Computed values

Within r2SCAN meta-GGA, Sn3PbSe2S2 (P4/mmm) (remark: doubtful: the cell and its end members may not have kept one structure) is found to have a formation energy referenced to the Pm3̄m phases of Sn₃PbSe₄ and Sn₃PbS₄ of 17.11 meV per atom.
tetragonal Sn₃PbSe₃S (P4/mmm) was studied in r2SCAN meta-GGA (remark: doubtful: the cell and its end members may not have kept one structure), where its formation energy referenced to the Pm3̄m phases of Sn₃PbSe₄ and Sn₃PbS₄ equals 7.648 meV per atom.